{"compound": "SnHf2MoS8", "space_group": "C2/m", "system": "Vac_S^0 center (next to 2 Hf and 1 Sn), 24-atom host supercell", "method": "DFT-HSE06", "remark": "doubtful: a missing or small moment may come from starting with too little spin, or none", "D(E) averaged from about 0.4 eV below to about 0.4 eV above E_F [states/eV per atom]": 0.267}
{"compound": "Zr6C2N", "space_group": "P42/mnm", "system": "(001) slab, 10.0 Å thick film", "method": "DFT-PBEsol", "D(E) averaged from about 0.2 eV below to about 0.2 eV above E_F [states/eV per atom]": 0.844}
{"compound": "TaV2N", "space_group": "C2/m", "system": "(001) surface, 5.6 Å film", "method": "DFT-PBEsol", "remark": "doubtful", "max. atomic spin moment m_s [μ_B]": 0.815}
{"compound": "ScGa3N4", "space_group": "P-43m", "method": "DFT-PBEsol", "mean atomic volume [Å³/atom]": 12.1}
{"compound": "Hf4AuSnN2", "space_group": "P-6m2", "system": "(11-20) slab, 8.1 Å thick film", "method": "r2SCAN+SOC", "remark": "doubtful: it includes the strain energy of another functional's geometry", "γ_surf [J/m^2]": 1.76}
{"compound": "Ba2CuH6", "space_group": "I4/mmm", "method": "DFT-r2SCAN", "mean atomic volume [Å³/atom]": 13.4}
{"compound": "V13Cr3", "space_group": "Amm2", "method": "DFT-PBEsol", "D(E) averaged from about 0.4 eV below to about 0.4 eV above E_F [states/eV per atom]": 1.399}
{"compound": "Mg3BN3", "space_group": "P63/mmc", "system": "Ru_Mg center (4-fold site), 1 of 18 replaced", "method": "DFT-PBEsol", "energy of substitution [eV]": 5.71}